Calculated properties

Ca3Mg2AgTl6Al3 in #22 / SOGGA11 (remark: doubtful: it includes the strain energy of another functional's geometry) / formation energy referenced to the I-4m2 phases of CaMgTl2Al and CaAgTl2Al -2.377 meV per atom
Ca3MgAg2Tl6Al3 in F222 / SOGGA11 (remark: doubtful: it includes the strain energy of another functional's geometry) / formation energy referenced to the I-4m2 phases of CaMgTl2Al and CaAgTl2Al -1.765 meV per atom